Within LAK ΔSCF on r²SCAN geometries, a Ga atom (with a share of the trapped electrons; neighbours O at 1.81, 1.83 and 1.96 Å; nearest metal Ga at 2.60 Å; 1.56 Å from the defect) at an O vacancy (charge 0; the missing O was bonded to 2 Ga and 1 Zn; nearest metals Ga at 1.6 Å, Ga at 1.6 Å, Zn at 2.0 Å, Zn at 3.8 Å and In at 3.8 Å) in amorphous InGaZnO4 (remark: not checked against measurements; a learned potential made the glass) is found to have a Ga 2p core-level shift (CLS) from the mean Ga binding energy in the pristine film of -0.10 eV.